We ran r2SCAN meta-GGA on RbRuO2 (space group I-42d) and found that its volume per atom is 16.7 Å³ per atom.